DFT results

compound  space group  system  functional  remark  result
monoclinic hafnium oxide  -  Ca–C complex (Ca_Hf–C_O), charge -1, spin 1/2, on the O site with 3 Hf at a mean 2.08 Å, about C1 symmetry, nucleus: Hf with 7 O at 2.04 to 2.23 Å, 3.11 Å from the atom with the most spin  DD-PBE0 on HSE06 geometries  -  net spin on the atom (in its Voronoi cell) 0.010 electrons
Cu-decorated Σ5(001) twist GB in fcc-Ir  -  dopant on Ir site, 2.71 dopant atoms/nm²  r2SCAN  -  shortest Cu-Ir distance 2.76 Å; Bader charge of the Cu solute 0.39 e; expansion normal to the boundary, relative to the clean one -0.02 Å
IrO2 (iridium oxide)  P4_2/mnm  one Ar atom captured by the Ir monovacancy, Ar at a site neighboring 6 O  r2SCAN  -  vibrational energy ħω of Ar in the fixed host (lowest of three modes) 23 meV; vibrational energy ħω of Ar in the fixed host (middle of three modes) 35 meV; vibrational energy ħω of Ar in the fixed host (highest of three modes) 42 meV
Si(111) covered with hydrogen except at the reacting site  -  band of the Si-H stretch of SiH bonded to three Si (2 modes per cell) beside the reacting site before the step SiHCl3(g) → SiHCl2* + Cl* (at two neighbouring top atoms (bare Si and bare Si)), lateral cell size 1.2 nm²  rev-vdW-DF2  not checked against measurements  infrared intensity (per cell, field normal to the surface) 27 km/mol
bare GaN(10-10) surface  -  ordered monolayer of the carboxylic acid C13H10O2 (R-COOH → RCOO* + H*, R = biphenyl-4-yl, H* on a surface anion), surface density 3.04 molecules per nm², 1 in each cell  rev-vdW-DF2  this kind of calculation missed its lab check  monolayer thickness (from the uncoated surface's top atom to the molecules', not counting H) 8.0 Å
Cu2O  Pn-3m  N on O's site next to interstitial H, charge 0, Cs symmetry, local vibrational mode: the 3rd highest of 5, a bend or wag of H across its bond to N  PBEsol at r²SCAN's lattice  the structure may be metastable in r2SCAN  harmonic wavenumber 776 cm-1
Si3N4 on the polar planes of Al0.25Ga0.75N  -  Si atom (bonded to 3 N at 1.72 to 1.82 Å; 1.7 Å from the defect's centre; 0.8 Å into the amorphous Si3N4 from the interface at the N face (000-1) of Al0.25Ga0.75N) at an N vacancy (charge +1; 0.8 Å into the Al0.25Ga0.75N from the interface at the N face (000-1) of Al0.25Ga0.75N) in a stack  PBEsol ΔSCF on HSE06 geometries  atoms' shifts narrowly missed their lab check; one small model of the interface; the frozen core made Si's shifts 12% too large in test molecules  core-level Si 2p binding-energy shift (relative to the mean line inside the amorphous Si3N4 without the defect) 0.18 eV; initial-state part of the Si 2p shift (relative to the mean line inside the amorphous Si3N4 without the defect) 0.85 eV; final-state (screening) part of the Si 2p shift (relative to the mean line inside the amorphous Si3N4 without the defect) -0.67 eV
amorphous In-Ga-Zn oxide (In:Ga:Zn = 1:3:6)  -  Zn atom (bonded to 4 O at 1.90 to 2.08 Å), defect-free, quenched sample 5  r²SCAN with semicore states  such values missed their lab check; a learned potential made the glass  quadrupole coupling C_Q of ⁶⁷Zn -23.3 MHz